Calculated properties

SrMn₂GaAsO₃ (100) surface [I4mm, #107] by DFT (r2SCAN) → surface energy σ 0.75 J m⁻²
Y3ScSi3 [Pnma] by DFT (r2SCAN) (remark: the magnetic order is undecided) → largest atomic magnetic moment 0.27 μB, net magnetization 0.09 T, absolute DOS spin polarization at E_F 32 %
CdZnSnSb2Te [P3m1] by r2SCAN+rVV10 → magnetic moment per atom 0.00 μ_B/atom
Cu₄WO₅ [Cm, #8] by DFT (r2SCAN) → calculated E_g (direct) 0.66 eV
SrScIO₆ [P312, #149] by DFT (r2SCAN) → rigidity modulus 43 GPa, Young's modulus of elasticity 113 GPa
CoNi₈Si₂ [Immm, #71] by DFT (r2SCAN) → crystal density 8.13 g/cm^3, E_compound − E_competing phases 69 meV per atom, atomization energy per atom 4.92 eV/atom, DOS at the Fermi level 0.73 per eV per atom
Fe₇Ge (111) surface [C2/m, #12] by r2SCAN+rVV10 → surface energy σ 2.69 J m⁻²
Tl₃GaSb₄ [Pm, #6] by r2SCAN+rVV10 → magnetic moment per atom 0.00 μ_B/atom
AuAlWO₆ [P2₁/c, #14] by DFT (r2SCAN) → calculated VBM–CBM gap 1.56 eV
BaMnO2 [I-42d] by hybrid DFT (HSE06) → calculated VBM–CBM gap 2.94 eV
MnAu₆Zn [C2/m, #12] by DFT (r2SCAN) → crystal density 16.04 g/cm^3, E_compound − E_competing phases 20 meV per atom, atomization energy per atom 3.33 eV/atom, DOS at the Fermi level 0.26 per eV per atom
V₂Al₅C₅ [P6₃/mmc, #194], u: 4.4, j: 0.49, double counting: fixed, bands: r2scan, kelvin: 600 by r2SCAN+DMFT at 600 K with U = 4.4 eV, J = 0.49 eV and a fixed double counting, paramagnetic → band gap of the paramagnetic state from DMFT 0.0 eV, maximum persistent local magnetic moment along one axis in the paramagnetic state (DMFT) 0.73 μB, maximum DMFT instantaneous local moment √⟨m_z²⟩ 1.90 μB
CaCu5-type LaNi₅ [P6/mmm, #191] by DFT (r2SCAN) → magnetic moment per atom 0.30 μ_B/atom
NaAgXeO2 [P21/c] by DFT (r2SCAN) → calculated VBM–CBM gap 1.12 eV
Al₂GeSiTe₆ [P31m, #157] by r2SCAN+rVV10 → crystal density 5.18 g/cm^3, E_compound − E_competing phases 1 meV per atom, atomization energy per atom 3.45 eV/atom
SrO₂ (511) surface [Pa3̄, #205] by DFT (r2SCAN) (remark: perhaps lowered by a distortion) → surface energy σ 0.58 J m⁻²
Mn₅Al₂Si₃ [I4/mmm, #139] by DFT (r2SCAN) → largest atomic magnetic moment 3.37 μB, net magnetization 0.00 T, absolute DOS spin polarization at E_F 0.00 %, min(E_non-FM) − E_FM -78 meV per magnetic atom
Co₁₅Ni₂Pd [P3̄1m, #162] by DFT (r2SCAN) → bulk modulus B 211 GPa
YV₆S₈ [R3̄, #148] by DFT-PBEsol → crystal density 4.55 g/cm^3, E_compound − E_competing phases 116 meV per atom, DOS at the Fermi level 0.84 per eV per atom
Mo₆Co₅Si₇ (001) surface [Cmcm, #63], no spin by DFT (r2SCAN) → surface energy σ 1.98 J m⁻²
Mg₄SnB₂ [I4/mmm, #139] by DFT (r2SCAN) → cell volume per atom 20.4 Å³/atom
TaRh₃Ge₃ [Pnma, #62] by DFT (r2SCAN) → magnetic moment per atom 0.00 μ_B/atom
PdTa2O7 [P21/c] by r2SCAN+rVV10 → crystal density 8.49 g/cm^3, E_compound − E_competing phases 14 meV per atom, atomization energy per atom 6.44 eV/atom
CoRhBi₂ [P3̄m1, #164] by OFR2 → cell volume per atom 19.4 Å³/atom